Simulation summary

| crystal | space group | case | functional | remark | result |
|---|---|---|---|---|---|
| AlN(10-10), with one NH2 on each top Al and one H on each top N | - | reaction N-AlMe2* + N → N-AlMe(CH2)* + NH (hydrogen abstraction by a radical; following N-H* + AlMe3 → N-AlMe2* + CH4; the grafted Al is bonded to one N and one NH2 of the surface), 0.93 nm² cell | rev-vdW-DF2//r²SCAN+rVV10 | not checked against measurements | activation energy from the adsorbed state 0.61 eV; relative energy of the TS (separated reactants = 0) 0.49 eV; E(TS) − E(adsorbed products) 0.02 eV; maximum rise in energy from any state to a later one on the full reaction and desorption profile 0.75 eV |
| solid Ta(C8H5F3NO)(OiPr)4 (C8H5F3NO has SMILES [O-]C(=Cc1ccccn1)C(F)(F)F) | - | molecular solid, space group: P21/c, formula units per primitive cell: 4, packing: hypothetical, from the Nb analog | rev-vdW-DF2 | - | average tantalum–oxygen bond length 1.955 Å; average tantalum–nitrogen bond length 2.362 Å; min. intermol. F-H dist. 2.40 Å; min. intermol. C-H dist. 2.78 Å; min. intermol. O-H dist. 2.52 Å; min. intermol. Ta-C dist. 4.39 Å |
| rs-MgO (16-f.u. supercell, 1 Mg replaced with Be) | - | (111) film, 0% epitaxial strain, R3m structure, pseudocubic cell with a ≤ b ≤ c | DFT (PBEsol) | the same calculation in r2SCAN+rVV10 missed its lab check; r2SCAN+rVV10 missed a lab check of how strain shifts anatase's soft mode | a-axis soft-mode frequency 374 cm⁻¹; b-axis soft-mode frequency 374 cm⁻¹; soft-mode frequency ω$_s$ in the c direction 374 cm⁻¹; relative contribution of the soft mode to the lattice dielectric constant along a 0.13; fraction of the b-axis ionic permittivity due to the soft mode 0.13; soft-mode fraction of the ionic dielectric constant along c 0.13 |
| clean Co(0001) | - | reaction MoCl5 → MoCl4* + Cl* (dissociative adsorption), surface cell area 0.84 nm² | rev-vdW-DF2//r²SCAN+rVV10 | r2SCAN+rVV10 missed its lab check on barriers; a higher saddle may lie on the way; a lower path may exist; its electronic state is in doubt; the saddle covers only a later part of the step; the saddle may be that of another motion | activation barrier relative to the start of the reaction pathway 0.03 eV; saddle-point energy relative to the separated reactants -4.04 eV; activation energy for the back reaction 0.28 eV; maximum uphill energy along the reaction pathway, from any state to any later one 0.03 eV |
| β-Si$_3$N$_4$ | P6$_3$/m | osmium on the silicon site, total magnetic moment 0 μB for q = -2 and 1 μB for q = -3 | HSE06 hybrid DFT | one charge is never the lowest (negative U); the spin is unsure; such energies were too low in their lab check | vertical emission energy for recombination of a conduction band electron with the defect in charge state -2 0.75 eV; vertical optical ionization energy, electron to the conduction band, initial charge state -3 2.89 eV; E$_{em}$ for hole capture at q = -3 (vertical, if radiative) 2.87 eV; vertical optical ionization energy, hole to the valence band, initial charge state -2 5.02 eV |
| gaseous CF3COOH | - | name: trifluoroacetic acid | binary-encounter-Bethe (BEB) theory on Hartree-Fock orbitals with an ωB97M-V threshold | not checked against measurements | total ionisation cross section σ$_{ion}$ for 12 eV electrons 0.00498 Å²; total ionisation cross section σ$_{ion}$ for 15 eV electrons 0.190 Å²; total ionisation cross section σ$_{ion}$ for 20 eV electrons 0.828 Å²; total ionisation cross section σ$_{ion}$ for 30 eV electrons 3.18 Å²; total ionisation cross section σ$_{ion}$ for 50 eV electrons 6.14 Å²; total ionisation cross section σ$_{ion}$ for 70 eV electrons 7.49 Å² |
| diffusion of subsurface H toward the Si-terminated tetragonal WSi$_2$(112) surface | - | H areal density 1.2 × 10¹⁴ cm⁻², depth 2.15–4.3 Å → 0–2.15 Å, lowest-energy subsurface site in each range, w/o tunneling | r²SCAN+rVV10 + harmonic transition-state theory on rescaled rev-vdW-DF2 geometries and vibrations | not checked against measurements | log₁₀(k/s⁻¹) at 200 °C 12.8; log₁₀(k/s⁻¹) at 300 °C 12.9; log₁₀(k/s⁻¹) at 400 °C 13.0 |
| amorphous indium gallium zinc oxide with an atomic ratio of In:Ga:Zn = 2:2:1 | - | H atom (neighbours In at 1.72 Å (which has 5 O); nearest O at 2.38 and 2.66 Å) at interstitial H (charge -1; as H on metal; nearest metals In at 1.7 Å, Ga at 2.5 Å, Ga at 2.6 Å, Ga at 3.3 Å and Ga at 3.3 Å) | HSE06 on r²SCAN geometries | such values missed their lab check, which had only other elements; a learned potential made the glass; the structure isn't a minimum in HSE06; usually not the lowest form at this charge | C_Q (e²qQ/h) of ²H 0.057 MHz; EFG asymmetry parameter η 0.25 |
| the reaction CCCHO* → CCCO* + H* on Ru(10-15) | - | - | harmonic transition-state theory on r²SCAN+rVV10//rev-vdW-DF2 | the same calculation in rev-vdW-DF2 missed its lab check on barriers | log10 of the forward rate coefficient in s⁻¹ at 200 °C 8.1; log10 of the forward rate coefficient in s⁻¹ at 300 °C 9.1; log10 of the forward rate coefficient in s⁻¹ at 400 °C 9.8; log10 of the backward rate constant in site⁻¹ s⁻¹ at 300 °C and unit coverages 6.3 |
| hydrogen interstitial (H_i) in amorphous In-Zn oxide with In:Zn = 5:1 | - | independent structural model 5 with 174 atoms | DD-PBE0 | a learned potential made the glass; not checked against measurements | E$_c$ − E(+1/-1) between the ground-state sites of the two charge states (q = -1: hydride only) -1.00 eV; E$_C$ − ε(+1/-1) with each charge state at its lowest-energy site -0.49 eV |
| Y in place of Hf paired with a vacancy of O at the 180° domain wall on (100) in polar orthorhombic (Pca21) Hf0.5Zr0.5O2 | - | with the tetragonal pattern kept and the polar layers in register, cations ordered in planes that alternate along c, charge +1, defect at (0, 0, 0) and (0.25, -0.25, -0.25) of the non-polar parent's cell, 3-fold O site, one defect per 51 Å² of wall | HSE06 on r²SCAN+rVV10 geometries | not checked against measurements; uncorrected for its images' field, which can attract the wall | absolute value of the defect energy difference between the two domains 0.186 eV |
| Mo–Ru pair (neutral atoms, isolated) | - | lowest electronic state found, relative to the separated-atom limit | scalar-relativistic ωB97M-V | not checked against measurements | E$_{int}$ at R = 0.7 Å 896.2 eV; E$_{int}$ at R = 0.8 Å 525.5 eV; E$_{int}$ at R = 0.9 Å 305.4 eV; E$_{int}$ at R = 1 Å 179.3 eV; E$_{int}$ at R = 1.1 Å 106.1 eV; E$_{int}$ at R = 1.2 Å 61.91 eV |
| β-Ga$_2$O$_3$ | C2/m | silver on the gallium site, at the Ga site with 6 O neighbors (average distance 2.00 Å), spin moment 0 μB in the +2 charge state and 1 μB in the +1 charge state | HISS | a lower electronic state was found; such values missed their lab check | vertical emission energy for recombination of a conduction band electron with the defect in charge state +2 3.62 eV |
| amorphous gallium zinc oxide with an atomic Ga:Zn ratio of 2:1 | - | O atom (bonded to 2 Ga and 2 Zn at 1.86 to 2.06 Å), defect-free, melt-quenched sample 2 | HSE06 on r²SCAN geometries | such values missed their lab check; a learned potential made the glass; the sign means little, as η is near 1 | oxygen-17 quadrupolar coupling C_Q -2.62 MHz |
| 4H-SiC | - | interstitial hydrogen atom complexed with boron on the silicon site, 4H polytype, charge 0, C3v symmetry, local vibrational mode: the 2nd highest of 3, in a phonon gap | r2SCAN meta-GGA | - | mode KE fraction on one C (1.09 Å from defect H) 0.48; fraction of the mode's kinetic energy localized on the defect's B atom 0.09; mode kinetic energy fraction on the top contributor of 3 nearby Si atoms 0.08; mode kinetic energy fraction on the 2nd-largest contributor of 3 nearby Si atoms 0.05; fraction of the mode's kinetic energy localized on the defect's H atom 0.05; fraction of the mode's kinetic energy on a nearby Si atom (3rd largest contribution among 3 such atoms) 0.04 |
| clean In$_2$O$_3$(111), bixbyite (D5_3) structure | - | reaction In* + TaCl5(g) → [1 Ta in In's place, with 2 Cl adsorbed]* + InCl3(g) at a top In atom (originally bonded to 5 O), surface unit cell of 1.78 nm² | HSE06-D3(BJ)//r²SCAN+rVV10 | not checked against measurements | reaction energy of the conversion -4.26 eV |
| gaseous Ru(OMe)⁺ | - | quintet, cation of: methoxoruthenium | ωB97X-D3(BJ) | - | zero-point energy 1.102 eV; highest harmonic vibrational frequency 3173 cm⁻¹ |
| monoclinic ZrO2(001) on amorphous SiO2 | - | O atom (bonded to 3 Zr at 2.05 to 2.10 Å; 5.9 Å into the monoclinic ZrO2 from the interface) in a stack | HSE06 hybrid DFT | one small model of the interface | IAO partial charge on O in the ground state -0.78 e |
| amorphous indium zinc oxide with an atomic In:Zn ratio of 1:3 | - | In atom (bonded to 4 O; to 5 O without the defect; 2.62 Å from the defect) at an O vacancy (charge +2; the missing O was bonded to 4 In; nearest metals In at 2.2 Å, In at 2.5 Å, In at 2.6 Å, In at 2.6 Å and Zn at 2.9 Å) | LAK on r²SCAN geometries | such values missed their lab check, which had only other elements; a learned potential made the glass | C_Q (e²qQ/h) of ¹¹⁵In 366 MHz |
| the reaction AlCl3F* → AlCl3* + F* on Al-terminated RuAl(100) | - | - | harmonic transition-state theory on rev-vdW-DF2 | this method missed its lab check on barriers | log10 of the forward rate coefficient in s⁻¹ at 200 °C 6.2; log10 of the forward rate coefficient in s⁻¹ at 300 °C 7.5; log10 of the forward rate coefficient in s⁻¹ at 400 °C 8.4; log10 of the backward rate constant in site⁻¹ s⁻¹ at 300 °C and unit coverages 9.6 |
| third intermediate in the aqueous cleavage of the Si-N bond of Si(OSiH3)(NH2)2-NHSiH3 (a cluster model of silicon oxynitride) by HF | - | 3 further explicit waters, etchant at 1 mol/L, associative path; at this point: adduct | B3LYP-D4/C-PCM | - | Si–N distance to the leaving group 1.918 Å; new Si–F bond length 1.708 Å; entering group–reaction centre–leaving group bond angle 179 ° |
| process WF$_4$(NH$_2$)(g) + e⁻ → WF$_3$(NH$_2$)(g) + F⁺(g) + 2e⁻ | - | - | B2GP-PLYP-D3(BJ)//ωB97X-D3(BJ) | not checked against measurements | E$_{th}$ (thermochemical, 0 K) 22.66 eV |
| surface reaction MoO(OH)N(ads) → MoO$_2$N(ads) + H(ads) on the Mo/N-terminated (001) plane of β-Mo$_2$N | - | - | harmonic transition-state theory on optB88-vdW//rev-vdW-DF2 | the same calculation in rev-vdW-DF2 missed its lab check on barriers | log10 of the forward rate coefficient in s⁻¹ at 200 °C 0.5; log10 of the forward rate coefficient in s⁻¹ at 300 °C 2.5; log10 of the forward rate coefficient in s⁻¹ at 400 °C 3.9; log10 of the backward rate constant in site⁻¹ s⁻¹ at 300 °C and unit coverages -1.2 |
| gas-phase dissociative ionization e⁻ + Hguan → CH3CHNC(N(CH3)2)NHCH(CH3)2⁺ + CH3 + 2 e⁻ | - | parent molecule: N,N'-diisopropyl-N'',N''-dimethylguanidine | ωB97M-V//ωB97X-D3(BJ) | - | E$_{th}$ (thermochemical, 0 K) 7.83 eV |